First-principles data

the reaction Al(dmap)I2* → AlI2* + dmap* on Al-terminated θ-CuAl2(001) (dmap: 1-dimethylamino-2-propoxide) was studied in rev-vdW-DF2 (remark: this method missed its lab check; DFT didn't follow the whole path), where its barrier height from the adsorbed reactant to the transition state equals 1.19 eV and its E_TS − E(gas-phase reactant) equals -0.97 eV. A neutral Si atom on Ge's site in biaxially strained (−3.0%) clean Ge(001)-(2×1) (periodic surface cell, 1.20 nm²) was studied in rev-vdW-DF2//r2SCAN+rVV10 (remark: r2SCAN+rVV10 missed its lab check), where its segregation energy from the ninth to the top atomic layer, negative if favourable equals 0.22 eV, its segregation energy to the 2nd atomic layer from the 9th (negative = energetically favored) equals 0.03 eV, its third-layer segregation energy between the dimer rows, referenced to the ninth layer, negative if favourable equals 0.01 eV, its segregation energy from the ninth to the third atomic layer (under a dimer row), negative if favourable equals -0.02 eV, its fourth-layer segregation energy between the dimer rows, referenced to the ninth layer, negative if favourable equals 0.04 eV and its segregation energy from layer 9 to layer 4 (beneath a dimer row), negative if favorable equals -0.02 eV. Ti(CH3)Cl2* ⟶ Ti(CH3)Cl* + Cl* at the Al-terminated (110) facet of γ-phase TiAl was studied in harmonic transition-state theory on optB88-vdW//rev-vdW-DF2 (remark: the same calculation in rev-vdW-DF2 missed its lab check on barriers; no saddle was found on the path), where its log10 k_fwd (s⁻¹) at 200 °C equals 9.7, its log10 k_fwd (s⁻¹) at 300 °C equals 10.4, its log10 k_fwd (s⁻¹) at 400 °C equals 11.0 and its log10 of the backward rate constant in site⁻¹ s⁻¹ at 300 °C and unit coverages equals 13.1. Within DFT (LDA), w-Zn0.67Mg0.33O with 2.08% Ge and 2.08% compensating vacancies on the cation sublattice (relaxed lattice parameters and positions (zero stress), one Zn30Mg16GeO48 SQS, no configurational averaging) (remark: the same calculation in r2SCAN+rVV10 missed its lab check) is found to have a basal-plane high-frequency permittivity ε_∞,11, 3 ∥ c of 3.99 and a high-frequency relative permittivity ε_∞ along c of 4.06. A (011)-oriented surface of orthorhombic HfSi (hafnium monosilicide) in Pnma (outer planes as cut: Si2/Hf2/Hf2/Si2 at depths of 0.0/0.8/1.6/2.4 Å, axes: 6.9 × 3.8 × 5.2 Å) was studied in RPBE//rev-vdW-DF2 (remark: not checked against measurements), where its E_vac − E_F equals 4.2 eV. a substrate-free alpha-Al2O3 film (R-3c corundum) with (0001) orientation and 8 layers of cations (indices for (a, b, c) = (4.8, 4.8, 13.0) Å, 1 H2O(ads) per 20 Å² on each side) was studied in r2SCAN+rVV10 (remark: not checked against measurements), where its energy relative to bulk corundum (α phase, R-3c) and isolated H2O at 0 K equals 106.1 meV per cation. Within rev-vdW-DF2, O_Si in RhSi(011) (MnP type, Si termination, depth 2.6 Å) (unit cell with b < a < c, O leaves the site during geometry optimization) (remark: this method missed its lab check on pure metals) is found to have a substitutional formation energy E_f (μ_O from gaseous H2O minus H2, μ_Si from bulk solid Si) of 4.15 eV and a segregation energy E_seg with respect to the same type of site at a depth of 4.2 Å (negative if this site is favoured) of 0.28 eV. Within scalar-relativistic PBE0, an isolated pair of neutral Ta and Os atoms (lowest electronic state found, spin-unrestricted) (remark: unlike r2SCAN's) is found to have a net number of unpaired electrons at 0.6 Å of 3 and a net number of unpaired electrons at 0.9 Å of 1.